Computed values

Q: What does r2SCAN+rVV10 give for HgSn₂Br₆ (space group C2/m, no. 12)?
A: The E(VB) − E(VB−1) is 0.06 eV.

Q: What does r2SCAN give for Hf₂MoRu (space group P4/mmm, no. 123)?
A: The shortest Hf–Ru bond length is 2.81 Å and the shortest Hf–Mo bond length is 2.85 Å.

Q: What does r2SCAN+rVV10 give for CsK₂PuI₆ (space group R3, no. 146)?
A: The energy separation to the next valence band of the same spin is 0.18 eV and the energy separation between the spin-up and spin-down valence-band maxima is 1.03 eV.

Task: estimate the r2SCAN result for ZrMn3Pd12 (space group P4/mmm).
Answer: average atomic basin volume of zirconium from Bader analysis 12.2 Å³, average atomic basin volume of manganese from Bader analysis 11.0 Å³ and average atomic basin volume of palladium from Bader analysis 16.4 Å³

Task: estimate the r2SCAN result for Sc₆Si₅ (space group Ibam, no. 72).
Answer: imaginary part of the interband dielectric function at 3 eV 11 and imaginary part of the interband dielectric function at 5 eV 9.5

Task: estimate the r2SCAN result for EuTc(PO4)2 (space group C2/m).
Answer: density of states at the Fermi energy 0.28 per eV per atom

Task: estimate the r2SCAN result for TaCrCo (space group Imma).
Answer: mean combined spin moment of each Cr atom and the polarization it induces 0.81 μB and mean combined spin moment of each Co atom and the polarization it induces 1.24 μB

Q: What does r2SCAN give for CaBeNbN3 (space group P21/m)?
A: The Nb 4d orbital occupancy per atom is 2.8, the mean energy of the filled niobium 4d states measured from the valence band edge is -3.76 eV, the N 2p orbital occupancy per atom is 4.3 and the mean energy of the filled nitrogen 2p states measured from the valence band edge is -2.62 eV.